DFT results

compound	symmetry	system	functional	binding energy of one added He atom [eV]	volume that one added He atom takes up [Å³]	change of the cell's net moment with one He atom added [μB]
Y3Nb2Si3	P63/mcm	helium interstitial (He_{i})	PBE	-1.44	6.0	0.00